{"compound": "K₂SiF₆ (111) covered by As (0001)", "method": "r2SCAN+rVV10 with HSE06 band edges", "remark": "this method failed a lab check: a barrier's change between two metals on one substrate", "electron barrier [eV]": 4.64, "hole barrier [eV]": 5.57}